Simulation summary

amorphous InGaZnO4 of low density (5.24 g/cm³), O atom (bonded to 2 In and 1 Zn; 3.57 Å from the defect) at an O vacancy (charge +2; the missing O was bonded to 1 In, 1 Ga and 1 Zn; nearest metals In at 2.3 Å, Zn at 2.4 Å, Ga at 2.8 Å, In at 3.1 Å and Ga at 3.4 Å) by DFT (r2SCAN) (remark: such values missed their lab check; a learned potential made the glass; the sign means little, as η is near 1) -> ¹⁷O quadrupolar coupling constant C_Q 4.73 MHz, quadrupolar asymmetry 0.92
a-In–Ga–Zn–O with cation ratio In:Ga:Zn = 5:1:6, O atom (of a hydroxyl; neighbours Zn at 2.05 Å (which has 4 O), In at 2.10 Å (6 O), In at 2.54 Å (6 O); H at 0.971 Å; 0.97 Å from the defect) at interstitial H (charge +1; as a hydroxyl; nearest metals Zn at 2.2 Å, Zn at 2.5 Å, In at 2.6 Å, In at 2.7 Å and Ga at 2.9 Å) by DFT (r2SCAN) (remark: such values missed their lab check; a learned potential made the glass) -> ¹⁷O quadrupolar coupling constant C_Q -6.24 MHz, quadrupolar asymmetry 0.31
amorphous In-Ga oxide (In:Ga = 3:1), O atom (bonded to 2 In and 1 Ga at 1.83 to 2.31 Å), defect-free, quenched sample 1 by r2SCAN with semicore states (remark: such values missed their lab check; a learned potential made the glass) -> ¹⁷O quadrupolar coupling constant C_Q 4.76 MHz
a-In–Ga–Zn–O with cation ratio In:Ga:Zn = 4:2:3, O atom (bonded to 2 In and 1 Ga at 1.82 to 2.13 Å), defect-free, quenched sample 6 by DFT (r2SCAN) (remark: such values missed their lab check; a learned potential made the glass) -> ¹⁷O quadrupolar coupling constant C_Q 4.62 MHz, quadrupolar asymmetry 0.17
a-In–Ga–Zn–O with cation ratio In:Ga:Zn = 3:1:1, O atom (bonded to 2 In and 2 Ga at 1.84 to 2.51 Å), defect-free, quenched sample 4 by LAK on r2SCAN geometries (remark: such values missed their lab check; a learned potential made the glass) -> ¹⁷O quadrupolar coupling constant C_Q 3.00 MHz